r2SCAN predicts that monoclinic In4AlGaP4Sb2 [Cm, monoclinic] has an E_form of -0.35 eV/atom.